In4GaB3Sb8 in P3m1
functional: PBEsol
mixing enthalpy with respect to P3m1 InBSb2 and P3m1 InGaSb2: 1.635 meV atom⁻¹